Computed values

Ga4Se3S, sheet; r²SCAN (remark: doubtful); conduction band minimum below the vacuum level: 3.69 eV